First-principles data

## high-temperature hexagonal barium aluminum oxide, -1.5% uniaxial strain along [0001]
DFT (r2SCAN) results
strain energy Es: 2.315 meV atom⁻¹
σ (uniaxial, tension positive): -3.098 GPa

## divanadium pentoxide (P-1), -2% uniaxial strain along [100]
HSE06+D3(BJ) results
strain energy Es: 0.581 meV atom⁻¹
σ (uniaxial, tension positive): -0.739 GPa

## HgCd₅Se₄Te₂ (P3m1), +3% uniaxial strain along [11-20]
MACE-MPA-0+D3(BJ) (machine-learned potential) results
strain energy Es: 2.716 meV atom⁻¹
σ (uniaxial, tension positive): 0.923 GPa

## α-NaFeO2-type HfSrN₂, -1% biaxial strain in the (0001) plane
CHGNet 0.3.0 (machine-learned potential) results
strain energy Es: 2.531 meV atom⁻¹
⟨σ∥⟩ (tension positive): -2.700 GPa